Computed values

Task: estimate the PBE0-D3(BJ)//ωB97X-D3(BJ) result for the formation of the VOF2⁺/F⁻ ion pair in electron collisions with free VOF3 molecules (remark: not checked against measurements).
Answer: reaction threshold energy from thermochemistry at 0 K 11.99 eV

Task: estimate the r²SCAN result for the impurity-diffusion jump of one titanium atom into a neighboring iridium vacancy in cubic Ir (space group Fm-3m, cubic) (migration path of 2.72 Å, initial-to-final site vector (0, 0.5, 0.5) in crystal coordinates) (remark: not checked against measurements).
Answer: migration barrier 1.57 eV

Task: estimate the RPBE-D3//r2SCAN+rVV10 result for Hf(OMe)4 adsorbed on hydroxylated α-Al2O3(0001), with 15.3 bridging OH per nm² (molecular adsorption, coverage 0.73 nm⁻²) (remark: not checked against measurements; counts from the monomer, though the vapour can be largely dimers).
Answer: ΔE_ads (negative means binding) -1.47 eV

Q: What does HSE give for Zr substituting for Y in rhombohedral YOF (space group R-3m, rhombohedral) (remark: this method missed its lab check on levels)?
A: The emission bandwidth at room temperature for hole capture by a center of charge 0 is 0.74 eV.